First-principles data

tetragonal Mo₆VTa (P4/mmm), Hf replacing Ta (Hf_Ta), substituted fraction x = 1/4 by r2SCAN-L → average DOS within approximately ±0.4 eV of the Fermi level 0.566 states/eV per atom
tetragonal CoLaAs₂ (P4/nmm), neutral antisite As on the Co sublattice (As_Co), 32-site supercell by DFT (r2SCAN) → average DOS within approximately ±0.4 eV of the Fermi level 0.502 states/eV per atom, near-E_F spin polarization -5.98 %, total magnetic moment per cell 8.506 Bohr magnetons, largest local magnetic moment (spin contribution) 1.381 Bohr magnetons
monoclinic Ge₂Si₁₃C (Cm), P replacing Si (P_Si) (site 13 of 13), substituted fraction x = 1/39 by hybrid DFT (HSE06) (remark: doubtful: it includes the strain energy of another functional's geometry) → substitution energy 0.1 eV
triclinic In₂SiS₂Se (P1̄), freestanding sheet, 1-layer slab by HISS → electron affinity (EA) 2.7 eV
karrooite (Ti₂MgO₅) (Cmcm), Ga replacing Mg (Ga_Mg), with 16.7% gallium by hybrid DFT (HSE06) (remark: doubtful: a hybrid seldom loses a moment, so this one has probably kept a false state from its start) → theoretical width of the largest electronic gap close to E_F 4.410 eV, theoretical energy separation between the highest filled and lowest empty states 0.000 eV, total magnetic moment per cell 0.000 Bohr magnetons, largest local magnetic moment (spin contribution) 0.000 Bohr magnetons; vs measured: undoped Ti2MgO5 (Cmcm): band gap = 3.6 eV (298 K)
(110) cubic RhRb₃H₆ surface (Fm3̄m), d_slab = 9.1 Å by PET-OMat-S+D3(BJ) (machine-learned potential) → E_surf 0.5 J m⁻²
(112̄0) rhombohedral CdPb₄S₃Se₂ surface (R3m), d_slab = 8.3 Å by HISS → electron affinity (EA) 3.1 eV
rhombohedral TlO₃Cl (R3m) by HSE12 → m_h* (harmonic average over directions) 1.258 m0